DFT results

Q: What does HSE06 ΔSCF on r²SCAN+rVV10 geometries give for a surface N atom (bonded to H and Si, and to Al of the adsorbate; level with the adsorbate-free surface's top heavy atom) beside the adsorbed product of the step N-H* + AlCl3 → N-AlCl2* + HCl on (101)-oriented α-cristobalite SiO2 with 4.9 × 10¹⁴ surface NH2 groups/cm² (adsorbed at an areal density of 0.61/nm²) (remark: its lab check passed, but had no case like this; one of several forms of this termination; the surface is metastable, as it has a lower form; the product may have lower forms)?
A: The core-level N 1s binding energy (from the vacuum level of the adsorbate-free surface, calibrated to one measured line) is 401.93 eV.

Task: estimate the HSE06 ΔSCF on r²SCAN+rVV10 geometries result for an N atom (in C4H12N2Sn; bonded to 2 C and Sn) of the adsorbed product of the step O-H* + O-Sn(NMe2)3* → (O)2Sn(NMe2)2* + HNMe2 (earlier: Sn(NMe2)4 binds at O-H and loses NMe2 as HNMe2) on hydroxylated m-HfO2(-111) with terminal and bridging OH coverages of 2.3 and 2.3 nm⁻² (adsorbed at an areal density of 0.76/nm²) (remark: its lab check passed, but had no case like this; the product may have lower forms).
Answer: core-level N 1s binding energy (from the vacuum level of the adsorbate-free surface, calibrated to one measured line) 403.66 eV